| Formula | Symmetry | System | Functional | Remark | Result |
|---|---|---|---|---|---|
| NiPd5 | Cmmm, no. 65 | H interstitial (H_i) | r²SCAN | - | binding energy of one added H atom 0.01 eV; volume that one added H atom takes up 2.9 Å³; change of the cell's net moment with one H atom added -0.61 μB; net moment lost on adding one H atom 0.61 μB |
| TiVMoN3 | R3, no. 146 | H interstitial (H_i) | r²SCAN | - | binding energy of one added H atom -0.99 eV; volume that one added H atom takes up 2.3 Å³; change of the cell's net moment with one H atom added 0.00 μB |
| half-Heusler MgCuSb | F-43m | interstitial H | r²SCAN | - | binding energy of one added H atom -1.52 eV; volume that one added H atom takes up 8.6 Å³; change of the cell's net moment with one H atom added 0.00 μB |
| W35C37 | Amm2, no. 38 | H interstitial (H_i) | r²SCAN | - | binding energy of one added H atom 0.94 eV; volume that one added H atom takes up -0.1 Å³; change of the cell's net moment with one H atom added 0.00 μB |
| Ni2IrPd7 | P4/mmm, no. 123 | H interstitial (H_i) | r²SCAN | - | binding energy of one added H atom 0.07 eV; volume that one added H atom takes up 3.7 Å³; change of the cell's net moment with one H atom added -0.91 μB; net moment lost on adding one H atom 0.91 μB |
| Ni21InB20 | Pm-3m, no. 221 | H interstitial (H_i) | r²SCAN | - | binding energy of one added H atom -0.57 eV; volume that one added H atom takes up 2.7 Å³; change of the cell's net moment with one H atom added 0.00 μB |
| MgGaCrO4 | Imma, no. 74 | H interstitial (H_i) | r²SCAN | - | binding energy of one added H atom -2.40 eV; volume that one added H atom takes up 6.4 Å³; change of the cell's net moment with one H atom added 1 μB |
| hafnium germanate (HfGeO4) | I4_1/a, no. 88 | H interstitial (H_i) | r²SCAN | - | binding energy of one added H atom -2.82 eV; volume that one added H atom takes up 8.0 Å³; change of the cell's net moment with one H atom added 1 μB |
| MgGa2N2 | P3m1, no. 156 | H interstitial (H_i) | r²SCAN | may include the filling of a band | binding energy of one added H atom -1.50 eV |
| thortveitite-type manganese pyrophosphate | - | H interstitial (H_i) | r2SCAN+U | - | binding energy of one added H atom -1.79 eV; volume that one added H atom takes up 6.2 Å³; change of the cell's net moment with one H atom added 1 μB |
| ZrWC2 | R-3m, no. 166 | H interstitial (H_i) | r²SCAN | in a cell of 12 atoms | binding energy of one added H atom -1.27 eV; volume that one added H atom takes up 5.7 Å³ |
| Co3BeSi2 | Cmmm, no. 65 | H interstitial (H_i) | r²SCAN | - | binding energy of one added H atom -1.40 eV; volume that one added H atom takes up 3.6 Å³; change of the cell's net moment with one H atom added 0.80 μB |